Formula; Symmetry; Case; Theory; Remark; Result
monoclinic HfZrO4; No. 7; interstitial nitrogen atom (N_i), polar orthorhombic phase, Hf and Zr in alternate (001) planes, charge +3, atom: Hf with 7 O at 1.98 to 2.29 Å and 1 N at 2.38 Å, 2.4 Å from the defect; HSE06 ΔSCF on r²SCAN geometries; "such values missed their lab check, which had only other elements; the frozen core may make Hf's shifts 10 to 20% too large"; change in hafnium 4f binding energy from its perfect-crystal value 0.72 eV
orthorhombic Hf0.5Zr0.5O2(100) on amorphous SiO2; -; "Hf atom (bonded to 7 O at 2.05 to 2.27 Å; 2.7 Å from the defect's centre; 4.0 Å into the orthorhombic Hf0.5Zr0.5O2 from the interface) at interstitial H (charge +1; 4.0 Å into the orthorhombic Hf0.5Zr0.5O2 from the interface) in a stack"; HSE06 ΔSCF; "atoms' shifts narrowly missed their lab check; one small model of the interface; the alloy is an ordered stand-in; the frozen core made Hf's shifts 21% too large in test molecules"; core-level Hf 4f binding-energy shift (relative to the mean line inside the orthorhombic Hf0.5Zr0.5O2 without the defect) 0.20 eV